Computed values

[WC] Au3 O8 Sb3 Sr2 in R32: DOS near EF (about ±0.4 eV) = 0.361 states/eV per atom
[revPBE] Cr3 Mo1 O8 in P2/m, -2.4% uniaxial strain along [001]: DOS near EF (about ±0.4 eV) = 0.332 states/eV per atom, spin polarisation near the Fermi level = 64.15 %, maximum atom-resolved spin moment = 2.106 μB
[r2SCAN+rVV10] TaNbN2 in C2, -1% biaxial strain in the (010) plane: DOS near EF (about ±0.4 eV) = 0.112 states/eV per atom
[r²SCAN] Ge5 Pb2 Si5 in P3m1: DOS near EF (about ±0.4 eV) = 0.098 states/eV per atom